Computed values

LAK with a full core hole on r2SCAN geometries predicts that an O atom (of a hydroxyl; neighbours Zn at 2.01 Å (which has 4 O), In at 2.17 Å (5 O), In at 2.30 Å (6 O); H at 1.002 Å; 1.0 Å from the defect) at interstitial H (charge +1; as a hydroxyl; nearest metals Zn at 2.2 Å, Ga at 2.5 Å, In at 2.7 Å, In at 2.7 Å and In at 2.7 Å) in amorphous InGaZnO_x (In/Ga/Zn molar ratio 5/1/3) (broadening width 1 eV, energies corrected to reproduce the experimental peak in ZnO) (remark: not checked against measurements; a learned potential made the glass; the structure isn't a minimum in HSE06) has an O K-edge absorption intensity at the top of peak 1 of 2 (as a cross section) of 0.92 Mb and an O K-edge XAS peak cross-section (peak 2 of 2) of 1.47 Mb. HSE06 on r2SCAN geometries predicts that the 24 In atoms in a-InGaZnO₄ (cooling rate 270 K/ps) (quenched sample no. 4, free of defects) (remark: such values missed their lab check, which had only other elements; a learned potential made the glass) has a mean absolute C_Q(¹¹⁵In) (all sites) of 211 MHz, a ⟨abs(C_Q)⟩ of ¹¹⁵In over the 11 sites with 5 In–O bonds each of 229 MHz and a ⟨abs(C_Q)⟩ of ¹¹⁵In over the 12 sites with 6 In–O bonds each of 202 MHz. r2SCAN+rVV10 predicts that one H2O molecule in amorphous silicon oxycarbide with 9% C and no H (modelled as Si42C10O64) (at one cell's bottleneck, in a ring of 9 Si and 9 O atoms, centred 2.36 Å from the nearest atom of the undisturbed glass, closest contact H to O 1.71 Å) (remark: the glass is a bond-switching model; for the intact gas, which may also react with the glass) has a diffusion jump length λ of 3.7 Å, a largest net atomic displacement in the glass network on barrier crossing of 0.3 Å, a saddle-point energy of that single hop relative to its higher-energy endpoint (lower-precision settings) of 0.42 eV and a ΔE‡ for that one hop from the deeper to the shallower site (coarser settings) of 0.60 eV. rev-vdW-DF2 predicts that the surface step CH₂NC* + O* → CHNC* + OH* on the (0001) face of ruthenium has a TS C···H distance (bond cleavage) of 1.39 Å, a dTS(H-O), forming bond of 1.35 Å, a ν_imag of the transition state (magnitude, slab frozen) of 1541 cm⁻¹, a Q_ads^TS (Bader, net) of -1.40 e and a ΔZPE‡ (forward) of -0.18 eV. HSE06 gives a Ga dangling bond (backed by three N) with Si in place of the Ga near the interface of SiO2 on the polar faces of GaN (0.6 Å from the SiO₂/Ga-face GaN(0001) interface (interface 1), on the GaN side) (remark: one site in one model) a net magnetic moment (spin only) in charge state 0 of 0.00 μB, a d_min of the Si atom (bond to N, q = 0) of 1.879 Å and an atomic charge of Si in the intrinsic atomic orbital basis, charge state 0 of 0.72 e. HSE06 on r2SCAN geometries predicts that the recoil ejection of Si from the surface of bare Si₀.₅Ge₀.₅(100)-p(2×2) with asymmetric dimers (kick along the outward normal to the Si atom, which has 2 Si-Ge and 1 Si-Si bonds to the surface and lies 0.90 Å below the highest atom, 1.22 nm² cell at 0 K) (remark: not checked against measurements) has a neutral Si removal energy at frozen geometry of 6.11 eV. HSE06 on r2SCAN geometries gives an In atom (neighbours O at 2.05, 2.14, 2.20, 2.26 and 2.32 Å; nearest metal In at 3.29 Å; 3.48 Å from the defect) at an O vacancy (charge +1; the missing O was bonded to 3 In; nearest metals In at 2.3 Å, In at 2.4 Å, In at 2.8 Å, In at 3.0 Å and In at 3.2 Å) in amorphous oxide of In and Zn in the atomic ratio 5:1 (remark: a learned potential made the glass; it may ionize in a larger cell; this form is never the stable one in HSE06) an integrated s spin density within the atom's PAW sphere of 0.006 electrons, a np↑ − np↓ within the atomic PAW sphere of 0.000 electrons and a d contribution to the atomic spin moment inside the PAW sphere of 0.000 electrons. r2SCAN+rVV10 gives the reaction [C2H3O2]* + Mo(NMe2)4 → NMe2* + [C2H3O2]Mo(NMe2)3 (Mo(NMe2)4 = tetrakis(dimethylamido)molybdenum) at a full inhibitor layer of acetic acid (bound by AcOH + NH2* → C2H3O2* + NH3; 4.3 per nm²), less one molecule per cell, on amorphous Si₃N₄ film surface with NH₂ and NH site densities of 4.3 and 4.3 nm⁻², respectively (1.16 nm² surface unit cell) (remark: not checked against measurements; an unconfirmed saddle; its edge-sharing tetrahedra may be unusually reactive; one patch of a glass that a learned potential made; the slab has a lower form) a transition-state energy relative to the separated reactants of 1.40 eV and a surface reaction barrier starting from the adsorbed state of 2.21 eV. RPBE//r2SCAN+rVV10 gives the reaction O-H* + HfCl4 → O-HfCl3* + HCl (first ligand exchange) on amorphous SiO₂ surface with an OH density of 4.1 nm⁻² (surface cell area 1.45 nm²) (remark: not checked against measurements; one patch of a glass that a learned potential made; the reference surface relaxed to a lower form) an E_ads of the unreacted molecule (negative = bound) of 0.07 eV, a reaction energy from separated reactants to separated products of 0.23 eV, an energy change from separated reactants to products still adsorbed on the surface of 0.31 eV and a product desorption energy of -0.08 eV. B2GP-PLYP-D3(BJ)//ωB97X-D3(BJ) gives gas-phase dissociative attachment (e + HfO(OH)₂ → OH + HfO(OH)⁻) (remark: not checked against measurements) a thermochemical threshold at 0 K of 3.61 eV. RPBE//r2SCAN+rVV10 gives the reaction BCl3(g) → BCl2* + Cl* (dissociative adsorption; BCl2 goes to the Si rest atom and Cl to the Si adatom) at an adatom and the nearest rest atom (bare Si and bare Si) on clean Si(111)-2×2 with adatoms (1.54 nm² surface cell) (remark: not checked against measurements) a binding energy of the reactant to the surface (negative if bound) of -0.44 eV and a final-state energy referenced to the separated reactants of -1.32 eV. r2SCAN+rVV10 gives TiCl4 adsorbed on a free monolayer of WS2 (coverage 0.72 per nm², intact) an adsorbate net charge from Bader analysis of -0.01 e and a vacuum level shift ΔE_vac due to adsorption of 0.00 eV. r2SCAN-D4//ωB97X-D3(BJ) gives the reactant complex of the gas-phase oxygen transfer CuCl + N2O → CuOCl + N2 (singlet) (remark: not checked against measurements) a relative enthalpy ΔH at 298 K (isolated reactants taken as zero) of -129.0 kJ/mol. DD-RSH-CAM predicts that W_Ge in cristobalite-like GeSe₂ (I4̄2d) (remark: a charge may not be stable) has a highest stable charge q of 2 e. r2SCAN + Boltzmann transport with a constant relaxation time predicts that B₂Ir₆Sn₅ (P6̄2m) (r²SCAN geometry) (remark: this method missed its lab check on Hall coefficients for a constant mean free path) has an ordinary RH at 295 K (H ∥ a, low-field limit, negative if electron-like) of 8.69 ×10⁻¹⁰ m³/C, a low-field ordinary Hall coeff. (295 K, B ∥ c, n-type negative) of -0.724 ×10⁻¹⁰ m³/C and a directional mean of the ordinary Hall coefficient for ωcτ ≪ 1 at 295 K (RH < 0 for electrons) of 5.55 ×10⁻¹⁰ m³/C. RPBE//rev-vdW-DF2 predicts that CH₃C(CH₂)(CH₃)N(a) → CH₃C(CH₃)N(a) + CH₂(a) at the Al-terminated Al₃Ta(110) surface has an intrinsic activation energy of the surface step, from the adsorbed reactant of 0.93 eV. HSE06 gives polar orthorhombic (Pca21) ZrO₂ with Cd on 9.38% of the cation sites and compensating vacancies on 4.69% of the O sites (stress-free, one Zr₂₉Cd₃O₆₁ SQS, monodomain, 1 = long axis, 3 = polarization direction with fluorite as the nonpolar reference) (remark: not checked against measurements; the polar phase is strongly distorted) a stiffness matrix element C44 of 64 GPa, a stiffness matrix element C55 of 52 GPa and a stiffness matrix element C66 of 70 GPa. rev-vdW-DF2 predicts that NHN on Ir(211) has a shortest N–Ir bond length between adsorbate and surface of 1.92 Å, an intra-adsorbate N–N bond length of 1.27 Å and a N-H bond length of the adsorbed species of 1.03 Å. PBEsol on r2SCAN geometries gives Al vacancy (Vac_Al) diffusion in AlNi (Pm3̄m) (self-diffusion, chemical potentials bounded by the elemental phases or spontaneous vacancy formation, competing compounds not considered) (remark: the same calculation in r2SCAN missed its lab check; an upper bound; diffusion in real samples may be far faster) an activation energy of diffusion with equilibrium vacancies, Ni-rich of 2.83 eV and an activation energy of diffusion with equilibrium vacancies, Al-rich of 3.95 eV. r2SCAN+rVV10 gives wurtzite-structure Al₀.₇₅Sc₀.₂₅N with 12.5% of its cation sites occupied by B (no applied stress, one SQS realization with cell contents Al₃₀Sc₁₂B₆N₄₈, uniformly poled (one domain)) (remark: not checked against measurements) a piezoelectric coefficient e33 of 2.77 C m⁻², a piezoelectric coefficient e31 of -0.64 C m⁻², a piezoelectric coefficient e15 of -0.22 C m⁻² and an e31,eff of a substrate-clamped thin film of -2.18 C m⁻². r2SCAN gives Al₀.₇₅Sc₀.₂₅N in the flat-layer P6_3/mmc-type hexagonal structure (planarity imposed), 8.33% of cation sites occupied by B (εxx = εyy = -1% referred to the wurtzite phase's (0001) plane, one SQS realization, Al₃₂Sc₁₂B₄N₄₈) (remark: not checked against measurements) an energy relative to the wz film of 254.6 meV per formula unit. r2SCAN+rVV10 gives polar orthorhombic (Pca21) ZrO₂ with Ti on 6.25% of the cation sites ((001) film, in-plane biaxial strain -3%, a single quasi-random Zr₃₀Ti₂O₆₄ configuration) (remark: not checked against measurements) an average low-frequency dielectric constant at constant strain of 24.4, an out-of-plane static dielectric constant at fixed strain of 27.4, a mean electronic dielectric constant of 5.20, an εa at fixed strain (static, long axis) of 20.9, a static dielectric constant along b at fixed strain of 24.8 and a low-frequency dielectric constant along [001], the polar axis, at constant strain of 27.4. r2SCAN predicts that an O atom (bonded to 2 In and 1 Zn; 3.13 Å from the defect) at an O vacancy holding one H (charge +1; as H on metal; the missing O was bonded to 2 Ga and 1 Zn; nearest metals Ga at 1.8 Å, Zn at 1.9 Å, Ga at 2.6 Å, Ga at 2.7 Å and Ga at 3.7 Å) in amorphous InGaZnO_x (In/Ga/Zn molar ratio 2/1/1) (remark: such values missed their lab check; a learned potential made the glass) has a NQCC C_Q for ¹⁷O of 4.34 MHz and an asymmetry parameter of the nuclear quadrupole interaction of 0.54. r2SCAN gives a Zn atom (bonded to 5 O; 3.69 Å from the defect) at an O vacancy holding two H (charge 0; as two H on metals; the missing O was bonded to 1 Ga and 3 Zn; nearest metals Ga at 1.9 Å, Zn at 2.0 Å, Zn at 2.0 Å, Zn at 2.3 Å and Ga at 3.4 Å) in amorphous InGaZnO_x (In/Ga/Zn molar ratio 1/3/6) (remark: such values missed their lab check; a learned potential made the glass) a ⁶⁷Zn quadrupole coupling constant (C_Q) of 14.9 MHz and an asymmetry parameter of the nuclear quadrupole interaction of 0.35. r2SCAN with HSE06 band edges predicts that Nᵢ in O₃W (P2₁/c) (remark: a lower state may be missing; a further charge may be stable) has a highest stable charge q of 3 e and a lowest stable charge state of 0.00 e. B2GP-PLYP-D3(BJ)//ωB97X-D3(BJ) predicts that the reaction GaHF(g) + e⁻ → GaH⁺(g) + F(g) + 2e⁻ (remark: not checked against measurements) has a thermochemical threshold at 0 K of 12.41 eV. rev-vdW-DF2 predicts that Si2Cl6 adsorbed on Si-terminated NbSi2(10-12) precovered with 3.9 CH3O per nm² (1.53 nm² cell) (remark: this method missed its lab check on clean surfaces; the surface itself rearranges; the layer rearranges into a higher form than its reference, and a lower one may exist; an adsorbed state may be short-lived) has an adsorption energy, with more negative values meaning stronger binding of -0.77 eV. rev-vdW-DF2 predicts that the elementary step CH₃I* + * → CH₃* + I* on Mo(321) has a TS C···I distance (bond cleavage) of 2.46 Å, a ν_imag of the transition state (magnitude, slab frozen) of 210 cm⁻¹, a Q_ads^TS (Bader, net) of -0.24 e and a ΔZPE‡ (forward) of -0.05 eV. harmonic transition-state theory on rev-vdW-DF2 gives the reaction Ti(N(CH3)2)2Cl* → Ti(N(CH3)2)2* + Cl* on Si-terminated C54-TiSi2(111) (remark: this method missed its lab check on barriers) a log10 of the forward rate coefficient in s⁻¹ at 200 °C of 6.6, a log10 of the forward rate coefficient in s⁻¹ at 300 °C of 7.7, a log10 of the forward rate coefficient in s⁻¹ at 400 °C of 8.6 and a lg(k_rev/s⁻¹) at 300 °C, site-normalised, unit coverages of 11.2. scalar-relativistic r2SCAN gives a two-atom system of uncharged Mn and Y in free space (state: lowest found, energy reference: free atoms) (remark: not checked against measurements) an E_int at R = 0.25 Å of 10021.6 eV, an E_int at R = 0.3 Å of 6657.8 eV, an E_int at R = 0.35 Å of 4426.0 eV, an E_int at R = 0.4 Å of 3054.7 eV, an E_int at R = 0.45 Å of 2192.6 eV and an E_int at R = 0.5 Å of 1608.4 eV. optB88-vdW//r2SCAN+rVV10 predicts that the reaction [C2H3O2]* + MoF6 → F* + [C2H3O2]MoF5* at a full inhibitor layer of acetic acid (bound by AcOH + OH* → C2H3O2* + H2O; 5.4 per nm²), less one molecule per cell, on amorphous Al2O3 with 7.2 OH per nm² (1.11 nm² cell) (remark: not checked against measurements; from a constrained structure, not a true saddle; one patch of a glass that a learned potential made; the reference layer relaxed to a lower form; the slab has a lower form) has a transition-state energy relative to the separated reactants of 0.20 eV and a surface reaction barrier starting from the adsorbed state of 0.84 eV. ωB97M-V//ωB97X-D3(BJ) predicts that the gas-phase dissociative electron attachment e⁻ + IMe → C4H5N2⁻ (SMILES C[N+]1=[C-][N]C=C1) + CH3 (parent molecule: 1,3-dimethylimidazol-2-ylidene) (remark: not checked against measurements) has a thermochemical threshold at 0 K of 1.54 eV.